La5B2N4O2 (space group P-1), S substituting for O, 1 in 4 by PBEsol → ΔE_sub 2.14 eV